DFT results

Formula & Symmetry & System & Method & Remark & Calculated band gap [eV] & experiment \\
\hline
cubic magnesium silicide & - & (111) in-plane biaxial strain of +2% & sX-LDA & doubtful: the gap is so narrow that the bands may be crossed or inverted & 0.12 & unstrained Mg2Si (antifluorite, Fm-3m): band gap = 0.77 eV (0 K) \\
W$_3$Ta$_2$Nb & Amm2 & - & TPSS & - & 0.00 & - \\